First-principles data

(Sr, Ti)-codoped w-GaN with Sr on 25% and Ti on 25% of cation sites, no applied stress, one SQS realization with cell contents Ga24Sr12Ti12N48, uniformly poled (one domain) by r2SCAN+rVV10 => clamped-ion e33 -0.84 C m⁻², ionic contribution to the piezoelectric coefficient e33 2.01 C m⁻², unrelaxed-ion elastic constant C33 314 GPa